DFT results

PBE run on MgCdZn2S4 (Pm), neutral Mg_Zn defect (site 1 of 2), 32-atom cell, from the pure elements finished: formation energy = -1.22 eV
r2SCAN+D3(BJ)-ATM run on NaBaP (P-62m), (10-10) slab, 20.4 Å film finished: computed minimum direct band gap = 0.874 eV